We ran ωB97M-V//r²SCAN+rVV10 on the reaction Mo(CO)6 → Mo(CO)5* + CO at a full inhibitor layer of methanesulfonic acid (bound by MeSO3H + OH* → CH3SO3* + H2O; 3.4 per nm²), less one molecule per cell, on amorphous SiO₂ with 4.1×10¹⁴ OH/cm² (1.45 nm² periodic slab model) (remark: not checked against measurements; one patch of a glass that a learned potential made; the slab has a lower form) and found that its transition-state energy (relative to the separated reactants) is 0.41 eV, its activation barrier (from the adsorbed state) is 1.32 eV, its shift of the transition-state energy by the inhibitor (inhibited less uninhibited surface, each at its best site) is 0.20 eV, its reaction energy (from the separated reactants to the adsorbed products) is 0.29 eV and its reaction energy (from the separated reactants to the separated products) is 0.55 eV.